Computed values

luzonite-type Ga3AlAs4, point defect Pb_Al, ordered alloy | DD-RSH-CAM | distance from the Pb atom to its nearest neighbour, As (charge -1) 2.78 Å | displacement of the Pb atom from the lattice site (charge -1) 0.54 Å